Simulation summary

We ran r2SCAN+rVV10 on the reaction Mg-O-H* + SiH3(NiPr2) → Mg-O-SiH3* + HNiPr2 (next cycle's ligand exchange; following O-H* + MgCp2 → O-Mg(C5H5)* + CpH and then O-Mg(C5H5)* + H2O → O-Mg(OH)* + CpH; the grafted Mg is bonded to two O and one OH of the surface) on low-cristobalite SiO₂(101) carrying 4.9 single (Q³) SiOH groups per 100 Å² (A_cell = 1.63 nm²) (remark: this method missed its lab check on barriers; a higher saddle may lie on the way; the reference surface relaxed to a lower form; the starting fragment isn't quite the equation's; the surface rearranged as it relaxed) and found that its ΔE‡ relative to the adsorbed reactants is 0.55 eV, its TS energy relative to isolated reactants is -0.55 eV and its reverse activation energy from an intermediate is 0.23 eV.
We ran r2SCAN+rVV10 on the reaction O-H* + NbCl5 → O-NbCl4* + HCl (first ligand exchange) on hydroxylated monoclinic HfO₂(1̄11) surface bearing 2.3 terminal OH and 2.3 bridging OH per nm² (A_cell = 1.31 nm²) (remark: this method missed its lab check on barriers; other bonds change too; the saddle covers only part of the step) and found that its ΔE‡ relative to the adsorbed reactants is 0.86 eV, its TS energy relative to isolated reactants is -2.17 eV and its reverse activation energy from an intermediate is 0.35 eV.
We ran rev-vdW-DF2//r2SCAN+rVV10 on the etch step (*N)SiF3 + COF2(g) → *N(COF) + SiF4(g) (COF2 breaking the last Si-N back bond; once the site has reacted with 2 HF) on β-Si₃N₄(0001) with a mixed termination of 6.0 NH and 6.0 F per nm² (A_cell = 1.50 nm²) (remark: r2SCAN+rVV10 missed its lab check on barriers) and found that its reaction barrier measured from the adsorbed initial state is 2.38 eV, its TS energy relative to isolated reactants is 2.05 eV, its energy barrier for the back reaction from the adsorbed product complex is 3.22 eV and its overall barrier height (greatest energy of any state above any preceding one, desorption steps included) is 2.38 eV.
When the etch step (*Ge)GeF3 + Br(g) → *Ge• + GeBrF3(g) (Br• breaking the last Ge-Ge back bond; once the site has reacted with 2 F2) on Ge(110) covered by 1 ML F (one per top Ge atom) (1.36 nm² slab cell) is calculated with RPBE//r2SCAN+rVV10 (remark: r2SCAN+rVV10 missed its lab check on barriers; semilocal DFT tends to lower or remove radicals' barriers), the reaction barrier with respect to the adsorbed reactant is 0.36 eV.
We ran HSE06-D3(BJ)//r2SCAN+rVV10 on the etch step *TiCl + HF(g) → *TiCl-F + H (on 1 O) (HF splitting its H-F bond) on rutile TiO₂(110) after chlorination to a terminal Cl density of 2.6/nm² and a bridging Cl density of 2.6/nm² (1.15 nm² slab cell) (remark: not checked against measurements; a barrierless path may exist; a higher saddle may lie on the way; includes the strain of a crowded layer; sensitive to the slab's thickness; the saddle covers only a later part of the step; the saddle may be that of another motion) and found that its reaction barrier with respect to the adsorbed reactant is 0.33 eV and its transition state energy with respect to the separated reactants is -0.54 eV.
We ran ωB97M-V//r2SCAN+rVV10 with a CCSD(T) cluster correction on the reaction GeCl2(g) + Cl* → GeCl3* (insertion in a surface bond) at a surface Sn atom next to Ge on Cl-covered Ge(001)-2×1 (2.56 nm² cell) (remark: not checked against measurements) and found that its activation energy with respect to the adsorbed reactant is 0.44 eV, its ETS relative to separated reactants is 0.05 eV, its barrier for the reverse reaction is 0.85 eV and its max(Ej − Ei) over all states i and later states j of the reaction path is 0.44 eV.
When the reaction Si-O + NH3 → Si-NH2 + H-O of one molecule with one Si-O bond in amorphous TiSi₂O₆ network (one representative site, d(Si–O) = 1.61 Å, ∠Si–O–Si = 134°, attacked Si bound to 4 O, leaving O to 2 Si) is calculated with r2SCAN+rVV10 (remark: barely checked against measurements; a learned potential made the glass; other bonds change too; probably about 0.2 eV too low, to judge by coupled cluster on molecules; the search is unsure in glasses with a metal; includes the molecule's move from another atom, where it may react more easily; the attacked bond doesn't fully break), the Ea (from the molecule's lowest state next to the bond) is 2.77 eV.
When the etch step (*Si)(*SiH)2Si• + HBr(g) → (*Si)(*SiH)2SiBr + H(g) (the dangling bond taking Br from HBr) on Si(110) with a monolayer of H (one on each outermost Si atom) (A_cell = 1.25 nm²) is calculated with r2SCAN+rVV10 (remark: this method missed its lab check on barriers; a lower path may exist; no saddle was found; semilocal DFT tends to lower or remove radicals' barriers), the reaction barrier measured from the adsorbed initial state is 0.59 eV.